At the DFT (r2SCAN) level, the (11$\bar{2}$3) rhombohedral ZrSnO$_{3}$ surface (R3m) shows a surface energy of 0.98 J/m².

According to DFT (r2SCAN), orthorhombic NaCu$_{2}$O$_{3}$ (Pmmn) has a volume of 11.9 Å³ per atom.

At the DFT (r2SCAN) level, hexagonal NiBe$_{3}$Al$_{2}$ (P6$_{3}$/mmc) shows a formation energy of -0.29 eV per atom.

According to Boltzmann equation in PET-MAD, on a structure that the potential relaxed and DFT didn't, rhombohedral ZnBe$_{4}$Te$_{5}$ (R3m) (temperature: 300) has a mean lattice thermal conductivity at 300 K by the Boltzmann equation in a learned potential of 28.56 W/(m K), a lattice thermal conductivity in its best direction at 300 K by the Boltzmann equation in a learned potential of 33.62 W/(m K), a lattice thermal conductivity in its worst direction at 300 K by the Boltzmann equation in a learned potential of 18.45 W/(m K), a ratio of the best direction's lattice thermal conductivity to the worst's at 300 K by the Boltzmann equation in a learned potential of 1.82, a mean lattice thermal conductivity with one isotope of each element at 300 K by the Boltzmann equation in a learned potential of 34.35 W/(m K) and a mean width of the phonons, as a share of their frequency, at 300 K by the Boltzmann equation in a learned potential of 0.50 %.

At the hybrid DFT (HSE06) level, orthorhombic Cu$_{2}$ZnSnSe$_{2}$S$_{2}$ (Fmm2) shows a theoretical band gap of 0.91 eV.

At the DFT (r2SCAN) level, monoclinic Hf$_{5}$TiN$_{5}$ (C2/m) shows a spread of the superconducting gap over the Fermi surface in r2SCAN of 107 %, a coherence length without defects in r2SCAN of 80 nm, a London penetration depth without defects of 65 nm, a product of λ and the phonons' mean square energy in r2SCAN of 718 meV² and a logarithmic mean energy of the phonons that couple in r2SCAN of 20.8 meV.

According to r2SCAN with the coupling to phonons, cubic Na$_{6}$RhH$_{8}$ (Fm$\bar{3}$m) has a Sommerfeld coefficient γ in r2SCAN of 5.03 mJ/(mol K²).

According to hybrid DFT (HSE06), orthorhombic Zn$_{2}$MnS$_{3}$ (Imm2) has a theoretical least direct gap of 3.43 eV.